Computed values

Crystal; Symmetry; Case; Theory; Remark; Surface energy σ [J/m²]
tetragonal indium aluminum antimonide (In₄AlSb₅); I4̄m2, #119; (100) face, slab thickness = 4.6 Å; PET-OMat-S (machine-learned potential); -; 0.33
tetragonal indium aluminum antimonide (InAl₄Sb₅); I4̄m2, #119; (100) face, slab thickness = 6.6 Å; HSE06; -; 0.61
orthorhombic intermetallic CaRhBi (010); Pnma, #62; slab thickness = 9.3 Å; PET-OMat-S (machine-learned potential); -; 0.60
tetragonal platinum germanide (Pt₈Ge); I4/mmm, #139; (100) face, slab thickness = 12.4 Å; r2SCAN; -; 1.56
BaY2S3; P-3m1; (10-10) surface, 10.3 Å film; MACE-MPA-0 (machine-learned potential); -; 1.06
rhombohedral intermetallic Sc₃Rh₄Zn (101̄0); R3̄m, #166; slab thickness = 6.4 Å; HSE06; doubtful: it includes the strain energy of another functional's geometry; 2.00
tetragonal intermetallic BaMgGaSn₂ (100); I4̄m2, #119; slab thickness = 9.4 Å; PBEsol; -; 0.64
BaAl2Te4; P4/nbm; (101) surface, 5.2 Å film; HSE06; -; 0.20